Calculated properties

At the r2SCAN level, hcp Mn [No. 194] shows a Debye characteristic temperature from elastic data of 539.8 K. Experimentally, Mn (phase not stated) has a Debye temperature of 410 K (calorimetric, low temperature). According to r2SCAN, B6P [No. 166] (at 15 GPa) has a cell volume per atom of 8.2 Å³ per atom. At the PBEsol level, Ti6InSn [No. 200] shows a formation energy per atom of -0.26 eV per atom. At the MACE-MPA-0 (machine-learned potential) level, Ga4AlP4As [No. 44] (+0.8% biaxial strain in the (010) plane) shows a strain energy per atom of 1.351 meV atom⁻¹ and an average in-plane stress (tensile positive) of 1.257 GPa.